Calculated properties

Ag₂BaSiTe₄ (space group I-42m) by r2SCAN+rVV10 → magnetic moment 0.00 μB per atom
FeSbSe (space group P2₁/c) by r2SCAN → magnetic moment 0.00 μB per atom
Mg2Sb (space group P-3m1) by r2SCAN+rVV10 → magnetic moment 0.00 μB per atom
H₂Si₂O₃ (space group P6mm) by r2SCAN+rVV10 → magnetic moment 0.00 μB per atom
Li7TlSe2 (space group I4/mmm) by PBE → magnetic moment 0.00 μB per atom
KAgPo (space group P4/nmm) by r2SCAN+rVV10 → magnetic moment 0.00 μB per atom
RbLi₂F₃ (space group I4/mmm) by r2SCAN → magnetic moment 0.00 μB per atom
SrH2 (space group P63/mmc) by HSE06 → magnetic moment 0.00 μB per atom
SrAs (space group R-3m) by r2SCAN+rVV10 (remark: the magnetic order is undecided) → magnetic moment 0.04 μB per atom
LaH3 (space group Fm-3m) by HSE06 → magnetic moment 0.00 μB per atom
VB₂PO₈ (space group P-4) by r2SCAN → magnetic moment 0.00 μB per atom
Cs₃NaTe₂ (space group Cmcm) by PBEsol → magnetic moment 0.00 μB per atom
Ti3N2H (space group P-3m1) by r2SCAN → magnetic moment 0.00 μB per atom
ThCo (space group Cmcm) by PBEsol → magnetic moment 0.00 μB per atom
ZrGeTe₃Se (space group P2₁/m) by r2SCAN+rVV10 → magnetic moment 0.00 μB per atom
Sc₃AlN (space group Pm-3m) by r2SCAN → magnetic moment 0.00 μB per atom
SmBiV₂O₈ (space group I-4m2) by PBEsol (remark: 4f moments left out) → magnetic moment 0.00 μB per atom
AcIrH₃ (space group Pm-3m) by r2SCAN → magnetic moment 0.00 μB per atom
Mg₂Pb (space group Pnma) by r2SCAN → magnetic moment 0.00 μB per atom
CrVO4-type GaPO₄ by HSE06 → magnetic moment 0.00 μB per atom
BaHf3P4 (space group R-3m) by r2SCAN → magnetic moment 0.00 μB per atom
WSbAsO₆ (space group Pc) by r2SCAN → magnetic moment 0.00 μB per atom
Sc2RhH3 (space group Immm) by PBEsol → magnetic moment 0.00 μB per atom
LaVMnB₆ (space group Imm2) by r2SCAN → magnetic moment 0.29 μB per atom
Ga2Sb2Te5 (space group P3m1) by r2SCAN+rVV10 → magnetic moment 0.00 μB per atom
NaLaSnSe₄ (space group Pmc2₁) by r2SCAN+rVV10 → magnetic moment 0.00 μB per atom
tetragonal WO₃ (space group P4/ncc) by r2SCAN → magnetic moment 0.00 μB per atom
In3AlSe5S (space group P31) by r2SCAN+rVV10 → magnetic moment 0.00 μB per atom
RhPtAlSi (space group P21) by r2SCAN → magnetic moment 0.00 μB per atom
Na₉Li₁₆Lu₆Ir₅ (space group P4mm) by r2SCAN (remark: the magnetic order is undecided) → magnetic moment 0.01 μB per atom
Li₂YSbS₄ (space group C2) by r2SCAN → magnetic moment 0.00 μB per atom
AuGe (space group P63/mmc) by r2SCAN → magnetic moment 0.00 μB per atom